Calculated properties

Task: estimate the r²SCAN result for a slab model of the (112̄0) surface of TaWC₂ (roughly 7 Å in thickness, outermost Ta sites occupied by Mo).
Answer: N(E) within ~0.2 eV of EF 0.544 states/eV per atom